DFT results

With r²SCAN, we obtain for HfTa2B2 [No. 127] (plane: (0 0 1), along: 1 0 0) a theoretical shear strength of the (001) planes in the a direction of 30.0 GPa and a shear strain at peak stress of 25 %.